Simulation summary

BaLaS2Cl [P4/nmm] / PET-MAD-S 1.6 (machine-learned potential) / shear modulus (Hill average) 21.14 GPa / Young's modulus (Hill average) 53.95 GPa / elastic constant C11 71.47 GPa / elastic constant C12 34.92 GPa / elastic constant C13 22.37 GPa / elastic constant C33 62.12 GPa
MnCo2Fe9 [P4/mmm] / PET-OMat-S (machine-learned potential) / shear modulus (Hill average) 77.39 GPa / Young's modulus (Hill average) 135.3 GPa / elastic constant C11 65.70 GPa / elastic constant C12 10.47 GPa / elastic constant C13 24.75 GPa / elastic constant C33 78.73 GPa
hexagonal CoZr2Si3 [P63/mmc, hexagonal] / SevenNet-0 (machine-learned potential) / shear modulus (Hill average) 69.34 GPa / Young's modulus (Hill average) 183.4 GPa / elastic constant C11 264.9 GPa / elastic constant C12 133.9 GPa / elastic constant C13 113.3 GPa / elastic constant C33 299.0 GPa
alpha-GaAgO2 / DFT (r2SCAN) / shear modulus (Hill average) 49.47 GPa / Young's modulus (Hill average) 134.6 GPa / elastic constant C11 260.5 GPa / elastic constant C12 93.92 GPa / elastic constant C13 80.35 GPa